{"formula": "wurtzite MnO", "experimental value": "MnO (Fm-3m): refractive index 2.18 (at 589 nm); MnO (manganosite, Fm-3m): refractive index 2.16 (red light)", "xc": "r²SCAN+U shifted to the HSE06 gap", "refractive index at 589 nm (across c)": 2.13, "refractive index at 589 nm (along c)": 2.11}
{"formula": "Ag2UO2(SeO3)2", "sg": "P21/c", "xc": "r²SCAN", "formation energy [eV/atom]": -1.5}
{"formula": "FeNiRhZn", "sg": "F-43m", "xc": "r²SCAN", "permittivity at 633 nm (ε1)": 6.8, "permittivity at 633 nm (ε2)": 24}
{"formula": "LiBaLaS3", "sg": "Pnma", "xc": "r²SCAN+rVV10", "mean Bader basin volume (Li) [Å³]": 3.3, "mean Bader basin volume (Ba) [Å³]": 26.1, "mean Bader basin volume (La) [Å³]": 21.2, "mean Bader basin volume (S) [Å³]": 31.1}
{"formula": "SrBiSe2F", "sg": "P4/nmm", "xc": "r²SCAN+rVV10", "electron effective mass [m_e]": 0.18}
{"formula": "K3PuO4", "sg": "Cmmm", "xc": "r²SCAN+U", "electrons per atom (filled shells, O 2p)": 4.8, "band centre from the valence band top (filled shells, O 2p) [eV]": -2.23}
{"formula": "Pd7ZnSb2As2", "sg": "I4/mmm", "case": "121Sb Mössbauer spectrum", "xc": "r²SCAN", "isomer shift against InSb (Sb) [mm/s]": -1.56, "quadrupole coupling (Sb) [mm/s]": 3.01, "field gradient Vzz (Sb) [×10²¹ V/m²]": -6.86, "field gradient's asymmetry (Sb)": 0.00}
{"formula": "Y4Ru3Zn", "sg": "P4/mmm", "xc": "r²SCAN", "shear modulus [GPa]": 47.9, "Young's modulus [GPa]": 125, "Poisson ratio": 0.30, "density [g/cm³]": 7.45, "hydrostatic bulk modulus [GPa]": 104, "universal anisotropy index": 0.10}
{"formula": "TbCoGa5", "sg": "P4/mmm", "xc": "r²SCAN", "interband ε2 (0.5 eV)": 34, "interband ε2 (0.75 eV)": 32, "interband ε2 (1 eV)": 28, "interband ε2 (1.25 eV)": 25, "interband ε2 (1.5 eV)": 23, "interband ε2 (2 eV)": 24}
{"formula": "Tl4PbCdO8", "sg": "R3m", "xc": "r²SCAN", "volume [Å³/atom]": 16}
{"formula": "Na3Sc3CrTe8", "sg": "R-3m", "xc": "HSE", "computed band gap [eV]": 0.0}
{"formula": "Tl3CeSc2S6", "sg": "C2/m", "xc": "r²SCAN+rVV10 shifted to the HSE06 gap", "refractive index at 589 nm (along a)": 2.62, "refractive index at 589 nm (along b)": 2.62, "refractive index at 589 nm (perpendicular to the ab plane)": 2.73}
{"formula": "CuSe3O9", "sg": "Cc", "xc": "r²SCAN", "electron effective mass [m_e]": 10.00}
{"formula": "KNaCa2Bi2", "sg": "P4mm", "xc": "r²SCAN+rVV10", "nearest neighbours (Ca–Bi) [Å]": 3.17, "nearest neighbours (Na–Bi) [Å]": 3.24, "nearest neighbours (K–Bi) [Å]": 3.41}
{"formula": "NbSe3", "sg": "P21/m", "xc": "r²SCAN+rVV10", "electrons per atom (filled shells, Nb 4d)": 4.0, "electrons per atom (filled shells, Se 4p)": 4.2, "band centre from the Fermi level (filled shells, Se 4p) [eV]": -3.85}
{"formula": "BaNi2Cu", "sg": "R-3m", "xc": "r²SCAN", "nearest neighbours (Ni–Cu) [Å]": 2.41, "nearest neighbours (Ba–Ni) [Å]": 2.83}